Calculated properties

crystal, system, method, remark, "core-level C 1s binding energy (from the vacuum level of the adsorbate-free surface, calibrated to one measured line) [eV]"
α-cristobalite SiO2(101) with 4.9 single silanols per nm², "C atom (in a molecule with no bond to the surface; bonded to H, 2 C and Hf; one of 5 alike) of intact adsorbed HfCp(NMe2)3, coverage 0.61 per nm²", PBEsol ΔSCF on r²SCAN+rVV10 geometries, "its lab check passed, but had no case like this", 290.33